Compound & Space group & Case & Theory & Wire-grid PER at 365 nm [dB] & Transmission of the wire grid at 365 nm [%] \\
\hline
ZrFe3Ge2 & P21/m & gap: HSE06, wavelength: 365, period: 100, width: 30, height: 150 & Meep, on r2SCAN & 28.2 & 65 \\
Sr4Fe4O11 & Cmmm & - & Meep, on r2SCAN with the gap of HSE06 & 17.1 & 71 \\
InZn$_5$Co$_6$ & P2/m & gap: HSE06, wavelength: 365, period: 100, width: 30, height: 150 & Meep, on r2SCAN & 28.5 & 65 \\
SnCu$_4$Mn & F$\bar{4}$3m & - & Meep, on r2SCAN & 25.4 & 67 \\
NiTa2O6 & P42/mnm & - & Meep, on r2SCAN with the gap of HSE06 & 0.1 & 96 \\
Sc$_4$SbTe$_3$ & I4/mmm & - & Meep, on r2SCAN+rVV10 & 19.5 & 69 \\
AlCuPt$_2$ & P4/mmm & - & Meep, on r2SCAN & 25.7 & 66 \\
La$_3$Ba$_5$Te$_8$ & R$\bar{3}$m & - & Meep, on r2SCAN+rVV10 & 11.3 & 78 \\
InZn$_3$Sc$_4$ & R$\bar{3}$m & - & Meep, on r2SCAN & 24.1 & 65 \\